Crystal; Symmetry; System; Theory; Remark; Result
solid W(iPr-amd)(C5Me5)(C3H9NSi) (C3H9NSi has SMILES C[Si](C)(C)[N-2]); -; molecular crystal, space group P21/c, 8 formula units per primitive cell; rev-vdW-DF2; -; "mean distance between bonded tungsten and nitrogen atoms 2.023 Å; mean distance between bonded tungsten and carbon atoms 2.360 Å; min. intermol. H-H dist. 2.04 Å; min. intermol. C-C dist. 3.29 Å; min. intermol. C-H dist. 2.75 Å"
a-InGaZnO (In:Ga:Zn = 1:3:6); -; "Ga atom (with a share of the trapped electrons; neighbours O at 1.86, 1.87 and 1.87 Å; nearest metal Zn at 2.61 Å; 1.63 Å from the defect) at an O vacancy (charge 0; the missing O was bonded to 1 Ga and 3 Zn; nearest metals Ga at 1.6 Å, Zn at 1.7 Å, Zn at 1.8 Å, Zn at 2.7 Å and Zn at 3.0 Å)"; r²SCAN ΔSCF; "not checked against measurements; a learned potential made the glass"; ΔBE(Ga 2p) relative to the Ga mean in the defect-free film -0.63 eV
hexagonal La2O3; P-3m1; Y on La's site, charge +1, spin 1/2, about C1 symmetry; HSE; -; "integrated spin density summed over all La sites -0.01 electrons; integrated spin density summed over all O sites 1.02 electrons; integrated spin density summed over all Y sites 0.00 electrons"
the reaction SiClOCH(CH3)2* → SiOCH(CH3)2* + Cl* on Si/Ti-terminated Ti5Si3(0001); -; -; harmonic transition-state theory on r²SCAN+rVV10//rev-vdW-DF2; "the same calculation in rev-vdW-DF2 missed its lab check on barriers; run without spin, with rev-vdW-DF2's change with spin added; the program warned about an electronic state; the barrier may be far too high, as the top wasn't joined to the reactant; no saddle, as the path falls straight to the products"; "log10(kf/s⁻¹) at 200 °C 2.6; log10(kf/s⁻¹) at 300 °C 4.4; log10(kf/s⁻¹) at 400 °C 5.7; log10(k_rev/s⁻¹) at 300 °C, per site at unit coverages -3.0"
Nb2N; P-31m; Cl_i center, alternative low-energy Cl site with 6 Nb + 1 N neighbours, host N atoms pushed off their lattice sites, 2.07 Å from the closest ideal Nb site; r²SCAN; -; "Cl LVM energy (lowest of 3 modes, fixed host) 45 meV; Cl vibrational energy ħω (middle of three modes, frozen host lattice) 45 meV; highest vibrational mode energy ħω of Cl (host atoms fixed) 47 meV"
amorphous SiO2 with a surface OH density of 4.1 nm⁻²; -; "Sn atom (in Br2Sn; bonded to 2 Br, and to 2 O of the surface) of the adsorbed product of the step O-H* + O-SnBr3* → (O)2SnBr2* + HBr (earlier: SnBr4 binds at O-H and loses Br as HBr), surface concentration Γ = 0.69 nm⁻²"; HSE06 ΔSCF on r²SCAN+rVV10 geometries; "not checked against measurements; one small patch, and a learned potential made the glass; the surface is metastable, as it has a lower form; the product may have lower forms"; ΔBE(Sn 3d5/2) vs. gas-phase SnBr4 (reference Sn bonded to 4 Br) -0.16 eV
cleavage of oxygen from surface-bound MoOI4, with MoI4 and O both staying adsorbed, on Mo5Si3(110) terminated by silicon; -; -; harmonic transition-state theory on RPBE//rev-vdW-DF2; the barrier may be far too high, as the path may not begin at the reactant's lowest pose; "log10(kf/s⁻¹) at 200 °C 4.0; log10(kf/s⁻¹) at 300 °C 5.6; log10(kf/s⁻¹) at 400 °C 6.6; log10(k_rev/s⁻¹) at 300 °C, per site at unit coverages 2.1; reactive sticking coefficient at 300 °C (log10) 0.0"
surface reaction BH2OC(CF3)(CHC(CF3)(O))(ads) → hfac(ads) + BH2(ads) on Cu(111); -; hfac: hexafluoroacetylacetonate; optB88-vdW//rev-vdW-DF2; "the same calculation in rev-vdW-DF2 missed its lab check; a lower, chelated state may have been missed"; forward activation barrier from the adsorbed reactant 0.81 eV
tetragonal SrTiO3; -; vanadium on the Ti site, spin magnetic moments of 0 and 1 μB in charge states +1 and 0, respectively; DD-r²SCAN; "depends on the cell's size; may include a distortion of the host itself; such values missed their lab check"; luminescence band width at 0 K for capture of a hole by the defect with charge 0 0.52 eV
GaAs; -; Fe_i center, charge +2, spin 2, about C3v symmetry, nucleus: As with 1 Fe at 2.48 Å and 4 Ga at 2.51 to 2.55 Å, 2.48 Å from the atom with the most spin, mean of 3 alike; r²SCAN on HSE06 geometries; -; "arsenic-75 quadrupolar coupling constant CQ -21.8 MHz; net spin within the atom's Voronoi cell 0.105 electrons"
near-interface In vacancy in Al2O3/In0.5Ga0.5As(110); -; interface 2 (lower In0.5Ga0.5As (110) vs Al2O3), 2.6 Å into In0.5Ga0.5As, site with 4 As bonds; TASK; "one site in one model; the defect moves or rebonds away from this site; includes a wider rearrangement of the stack; not converged with the cell's size; an unsure charge correction; the same calculation in HSE06 missed its lab check"; U_eff = E(q+1) + E(q−1) − 2E(q) at q = 0 -2.56 eV
amorphous In-Ga oxide (In:Ga = 1:5); -; "Ga atom (bonded to 4 O; 2.85 Å from the defect) at interstitial H (charge -1; as a hydroxyl; nearest metals Ga at 2.4 Å, Ga at 2.5 Å, Ga at 2.5 Å, Ga at 2.7 Å and Ga at 2.8 Å)"; HSE06 on r²SCAN geometries; "such values missed their lab check; a learned potential made the glass; metals trap two of the electrons, and in HSE06 such forms are almost never as stable as charge +1"; quadrupole interaction constant C_Q of the ⁷¹Ga nucleus 13.1 MHz
one adsorbed In atom on an Ru(10-10) substrate; -; -; GGA-PBEsol; -; "adatom–Ru bond length (shortest) at the most stable site 2.76 Å; height above the topmost atom of the clean surface at the most stable adsorption site 1.78 Å; atoms-in-molecules (AIM) charge at the lowest-energy site 0.33 e; absolute Hirshfeld spin moment of the adatom at its most stable site 0.00 μB"
reaction H2* + Cl* → HCl* + H* on Al-terminated RuAl(100) precovered with 5.6 Cl per nm²; -; 1.07 nm² surface supercell; r²SCAN+rVV10//rev-vdW-DF2; "not checked against measurements; an adsorbed state may be short-lived; the search may have missed a lower arrangement of the layer"; ΔE_rxn (species adsorbed separately) 0.40 eV
GaN(10-10) surface with every topmost Ga capped by one NH2 and every topmost N by one H; -; "O atom (in CO; bonded to C; accepting an H bond from N) of reacted CO (turned into CH2NO (with NH2 from the slab, on Ga)), surface concentration Γ = 1.01 nm⁻²"; r²SCAN on r²SCAN+rVV10 geometries; other products may be lower; "Q_Bader of O (ground state) -1.21 e; net Bader charge of the core-ionized oxygen atom, core-hole charge included -0.71 e; core-hole-induced increase in the adsorbate's Bader electron count (overestimates CT) 0.52"
sapphire (Al2O3); -; Ga_Al–C_O pair, charge +1, spin 1/2, about C1 symmetry, nucleus: Al with 6 O at 1.81 to 2.00 Å, 2.93 Å from the atom with the most spin; r²SCAN on HSE06 geometries; this charge is never the stable one; "²⁷Al quadrupolar coupling constant 5.78 MHz; net spin within the atom's Voronoi cell 0.006 electrons"
reaction CH3CHCH2* → CH2CHCH2* + H* on Si-terminated IrSi(011) (axes b < a < c) precovered with 15.3 Si per nm²; -; 1.57 nm² surface supercell; RPBE//rev-vdW-DF2; "the surface itself rearranges; the barrier may be too high, as the path starts above the reactants' lowest state; the layer is metastable"; forward activation barrier from the adsorbed reactant 1.50 eV
one Cs atom on free-standing monolayer 1H-MoTe2 with two Te vacancies, one in each face and as close as they can be; -; -; r²SCAN+rVV10; this method missed its lab check; "−ΔE_ads at the most stable site, relative to the free atom 2.75 eV; ΔETS for atom permeation, referenced to the gas-phase atom -0.63 eV; ΔE at the most stable site vs. bulk Cs -1.97 eV; relative energy of the pass-through transition state (zero: Cs atom in its bulk) 0.15 eV; energy change from an adatom on the pristine sheet to the most stable site -1.03 eV; relative energy of the pass-through transition state (zero: adatom on pristine sheet) 1.09 eV"
fluorinated anatase TiO2(101), with 5.2 terminal F and 5.2 bridging F per nm², after adsorbing 6.9 HF per nm²; -; surface unit cell of 1.16 nm²; r²SCAN+rVV10; a rebuilt layer, which a real surface needn't reach; "average Bader charge before modification on lifted surface Ti bonded to 3 added F 2.42 e; ⟨q_Bader⟩ after modification, lifted surface Ti bonded to 3 added F 2.48 e; mean length of the intact back bonds to F, O before the modification (lifted surface Ti bonded to 3 F of the added atoms) 1.979 Å; mean length of the intact back bonds to F, O after the modification (lifted surface Ti bonded to 3 F of the added atoms) 2.146 Å"
polar Pca2_1 Hf0.5Zr0.5O2(001) slab between two RuAl(110) electrodes held at the same potential; -; 8 cation planes thick, ordered alloy, CsCl-type RuAl strained to fit the film, abrupt single-domain model, polarization counted from cubic fluorite, with 1/2 O removed and 1/2 F added for each outermost cation at its top interface, polarized away from the top interface, at the interface that the polarization points toward; r²SCAN+rVV10; "not checked against measurements; the film reconstructed here"; "d_int (last cation plane of the film to first plane of the electrode) 2.43 Å; corrugation of the electrode plane nearest the film 0.49 Å; electrode Bader charge (half nearest the interface) 0.47 e/nm²; avg. Bader charge, outermost film O -1.38 e; height of the film's outermost O atom relative to its last cation plane 0.92 Å"
reaction H2* + Cl* → HCl* + H* on Ni-terminated δ-Ni2Si(100) (axes b < a < c) precovered with 5.7 Cl per nm²; -; 1.05 nm² surface supercell; rev-vdW-DF2; "not checked against measurements; an adsorbed state may be short-lived"; ΔE_rxn (species adsorbed separately) 0.46 eV
ligand-exchange pathway from MoO2F2 + SiH(CH3)3 to MoH(O)2F + SiF(CH3)3 in the gas phase; -; -; ωB97M-V//ωB97X-D3(BJ); not checked against measurements; ΔH‡(298 K) relative to separated reactants on the singlet surface 40.8 kJ mol⁻¹
one adsorbed Na atom on the bare (100) surface of MgO; -; -; transition-state theory on PBEsol with r²SCAN+rVV10's prefactor; "the same calculation in r2SCAN+rVV10 missed its lab check on barriers; only a scale, as the barrier is under 3 kT"; adatom hop rate per path along the easy diffusion direction at 400 °C 4.8e+11 s⁻¹
uncharged 180° domain wall in an NbOI2-type monolayer of NbOClBr (Cl above, Br below); -; started within a pair of chains, two walls per 4 cells; GGA-PBEsol; "not checked against measurements; the wall may be at a saddle, and functionals differ widely"; "σDW (negative if stripe domains are more stable) 0.73 meV/Å; domain wall thickness from the maximum gradient between adjacent rows 3.1 Å; peak polar displacement between the walls normalised to that of the uniformly polarised layer 1"